[LDA] Sn2TiO4 (space group P-3m1, #164) (remark: doubtful): effective mass of electrons = 1.17 m_e
[r²SCAN] Al2B6N5P3 (space group P3m1) (remark: doubtful): effective mass of electrons = 0.65 m_e
[LDA] ordered Sr0.75Ba0.25S (space group Cmmm, #65) (remark: doubtful): effective mass of electrons = 0.38 m_e
[r²SCAN] Li8PoTe3 (space group Pm-3m): effective mass of electrons = 0.34 m_e
[rev-vdW-DF2] Hf3S4Se2 (space group P31m, #157): effective mass of electrons = 0.55 m_e
[r²SCAN] MgCdZn2O4 (space group P-42m): effective mass of electrons = 0.22 m_e
[r2SCAN+D4] Li2CdCl2Br2 (space group Cmmm): effective mass of electrons = 0.35 m_e
[MS-B86bl] PbB2HfS6 (space group R-3): effective mass of electrons = 0.45 m_e
[AK13] Cs4ZnSb2 (space group R-3m): effective mass of electrons = 2.83 m_e
[PBEsol] SrGeSO6 (space group P312, #149): effective mass of electrons = 0.50 m_e
[r2SCAN+D3(BJ)] InAlS3 (space group Cmc21, #36): effective mass of electrons = 0.37 m_e
[PBEsol] HgZn4SSe4 (space group R3m) (remark: doubtful: the gap is so narrow that the bands may be inverted): effective mass of electrons = 0.05 m_e